| Compound | Space group | System | Theory | Remark | Result |
|---|---|---|---|---|---|
| orthorhombic Mo10Ta2Ti3W | Pmmm | - | PBEsol | - | bulk modulus 240 GPa |
| monoclinic Al3Co6Ga5 | Pm | - | r2SCAN | - | formation energy -0.3 eV per atom |
| tetragonal Al3Hf12Zr | P4/mmm | neutral point defect Hf_Al (site 2 of 2), 32-atom host supercell | MGGAC | - | density of states within about 0.4 eV of the Fermi level 0.966 states/eV per atom |
| L12 Pt3Ti | - | point defect Au_Ti, site fraction 1/8 | optB88-vdW | doubtful | density of states within about 0.4 eV of the Fermi level 0.511 states/eV per atom |
| orthorhombic AgMnS4Ti | Imma | neutral point defect Ti_Mn, 28-atom host supercell | PBEsol+DMFT | - | largest lasting moment of a d shell in the paramagnet 3.893 μB; largest instantaneous moment of a d shell 4.022 μB |
| CaNiN | P42/mmc | Cu substituting for Ni, 1 in 8 | MS-PBEl | - | density of states within about 0.4 eV of the Fermi level 0.394 states/eV per atom; spin polarisation near the Fermi level -16.49 %; largest spin moment on one atom 0.747 μB |
| cubic GaSc3 | Pm-3m | neutral point defect v_Ga, 32-atom host supercell | LDA | - | density of states within about 0.4 eV of the Fermi level 1.495 states/eV per atom |
| tetragonal HfPt9Zn2 | P4/mmm | point defect Au_Pt (site 3 of 4), site fraction 1/18 | HSEsol | - | density of states within about 0.4 eV of the Fermi level 0.503 states/eV per atom |
| Pb6SnS7 | R-3 | - | SG4 | - | calculated gap between filled and empty levels 0.075 eV |
| silicon sesquitelluride (Si2Te3) | - | neutral point defect Si_Te in a sheet, 30-atom host supercell | PBEsol | - | density of states within about 0.4 eV of the Fermi level 0.307 states/eV per atom |
| rhombohedral Co7Nb3Ta3 | R3m | point defect Sn_Ta (16-fold site), site fraction 1/12 | r2SCAN | - | substitution energy 0.4 eV |
| orthorhombic AlMg5Sc6 | Cmmm | neutral point defect v_Sc (next to 2 Al, 6 Mg and 6 Sc), 36-site supercell, all Δμ = 0 relative to the elemental phases | LDA | doubtful: it includes the strain energy of another functional's geometry | formation energy 1.7 eV |
| trigonal Fe2MnNi(11-20) surface | P3m1 | 7.3 Å thick | MACE-MPA-0 (machine-learned potential) | - | surface energy 2.5 J/m² |
| monoclinic Cd3S3Se2TeZn3 | Cm | neutral point defect v_Cd (next to 1 S and 3 Se), 36-site supercell, all Δμ = 0 relative to the elemental phases | r2SCAN | - | formation energy 3.6 eV |
| orthorhombic CaLa2Ni2(100) surface | Cmmm | 4.1 Å thick | r²SCAN+rVV10 | - | work function 2.2 eV |
| Hf3Zr6N | Cmc21 | (010) surface, 8.4 Å film | r2SCAN | - | surface energy 1.9 J/m² |
| tetragonal Na4O5U | I4/m | - | SevenNet-0 (machine-learned potential) | - | volume 14 Å³ per atom |
| AlB2 | P6/mmm | As substituting for Al, 1 in 18 | r2SCAN | - | lattice constant a 2.998 Å; lattice constant c 3.309 Å; mean distance from the doped site to its 12 nearest neighbours 2.459 Å; change in volume per atom 1.568 % |
| purple gold (AuAl2) | - | vanadium on the Au site, site fraction 1/8 | optB88-vdW | - | density of states within about 0.4 eV of the Fermi level 0.398 states/eV per atom |
| tetragonal Al4Cu5(110) surface | I4/mmm | 22.2 Å thick | BEEF-vdW | - | work function 4.7 eV |
| Mg2HgZnS4 | P3m1 | (11-20) surface, 4.0 Å film | HSE06 | - | electron affinity 3.3 eV |
| tetragonal B2Nb2Ti(101) surface | P4/mbm | 11.5 Å thick | r2SCAN | - | surface energy 3.3 J/m² |
| tetragonal CsCu4S3 | P4/mmm | neutral point defect v_Cu, 32-site supercell, all Δμ = 0 relative to the elemental phases | HSE06 | doubtful: it includes the strain energy of another functional's geometry | formation energy 1.0 eV |
| ZrTi2N3 | P-3m1 | Pb substituting for Zr, 1 in 8 | r²SCAN+rVV10 | - | substitution energy 7.7 eV |
| rhombohedral dirubidium oxide (Rb2O) | R-3m | (11-20)-oriented surface, 8.3 Å thick | PBEsol | - | electron affinity 1.5 eV |
| orthorhombic NiPS(100) surface | Pca21 | 10.9 Å thick | BEEF-vdW | - | work function 5.4 eV |
| trigonal S4Se2Zr3 | P-3m1 | neutral point defect v_Zr (next to 6 S), 36-atom host supercell | r²SCAN+D3(BJ) | - | mean outward shift of the defect site's first shell of neighbours 0.003 Å; largest shift of a host atom 0.072 Å |
| tetragonal Pd2Zr | I4/mmm | neutral point defect C_i, Zr-rich case, periodic cell with 27 atoms | HSE06 | doubtful: it includes the strain energy of another functional's geometry | formation energy 1.3 eV |
| rhombohedral Mo2Ru5(10-11) surface | R-3m | 9.3 Å thick | r²SCAN+D3(BJ)-ATM+SOC | - | work function 4.5 eV |
| rhombohedral Cu3SSe3Ta | R3m | - | mBJ | - | mean electron effective mass 1.22 electron masses |
| orthorhombic FeGeMn(010) surface | Pmmn | 5.7 Å thick | mBEEF | - | net magnetic moment 2.2 μB per atom |
| hexagonal AsRhTi(10-10) surface | P-62m | 11.1 Å thick | PET-OMAD-S (machine-learned potential) | - | surface energy 2.0 J/m² |